DFT results

[r2SCAN] amorphous InGaZnO4 with a low mass density of 4.75 g cm⁻³, In atom (bonded to 4 O; 3.58 Å from the defect) at interstitial H (charge -1; as H on metal; nearest metals Zn at 1.7 Å, In at 1.9 Å, In at 3.4 Å, Zn at 3.5 Å and Ga at 3.5 Å) (remark: such values missed their lab check, which had only other elements; a learned potential made the glass; usually not the lowest form at this charge; includes a lasting rearrangement of the glass): ¹¹⁵In C_Q = -300 MHz, asymmetry parameter of the nuclear quadrupole interaction = 0.83